First-principles data

IrTi₇ (P2/m) by LDA (VWN) => density of states within about 0.2 eV of the Fermi level 1.642 states/eV per atom